Calculated properties

Task: estimate the r2SCAN+rVV10 result for SrLaZnInSe5 (Cmc2_1).
Answer: volume 25 Å³/atom

Task: estimate the r2SCAN+rVV10 result for Na3SbO4 (P2/c).
Answer: energy of formation -1.9 eV/atom
Experimentally, Na3SbO4 (phase not stated) has a formation enthalpy of -352 kcal/mol, or -1.91 eV/atom (298 K).